rhombohedral ordered Sn0.5Ge0.25Si0.25 in R3m, rhombohedral was studied in PBE, where its a-axis lattice constant equals 4.345 Å, its c equals 21.27 Å, its ρ_calc equals 4.843 g cm⁻³, its ⟨d_NN⟩ equals 2.646 Å, its minimum distance from Sn to its nearest neighbors equals 2.632 Å and its distance from tin to the furthest atom in its first coordination sphere equals 2.688 Å.
Within PBEsol, rhombohedral ordered Cd0.5Zn0.5Se in R3m, rhombohedral is found to have a relative energy E_rel (reference: P3m1 structure) of -2.95 meV/atom.